Simulation summary

## hexagonal Zr5Sn3C (P63/mcm, no. 193)
r2SCAN results
magnetic moment per atom: 0.0 μ_B/atom

## monoclinic InGa2AlO6 (Cm, no. 8)
HSE06 results
magnetic moment per atom: 0.0 μ_B/atom

## hexagonal BaCu (P63/mmc, no. 194)
r2SCAN+rVV10 results
magnetic moment per atom: 0.0 μ_B/atom

## orthorhombic SiSe (Pnma, no. 62)
vdW-DF3-opt2 results
magnetic moment per atom: 0.0 μ_B/atom

## MgMo2O4 (Fd-3m)
r2SCAN+U results
magnetic moment per atom: 0.0 μ_B/atom

## orthorhombic NiPt2Zn (Cmmm, no. 65)
r2SCAN results
remark: the magnetic order is undecided
magnetic moment per atom: 0.3 μ_B/atom

## hexagonal PtAg5 (P-62m, no. 189)
r2SCAN results
magnetic moment per atom: 0.0 μ_B/atom

## CuGeAsS (Pca21)
r2SCAN+rVV10 results
magnetic moment per atom: 0.0 μ_B/atom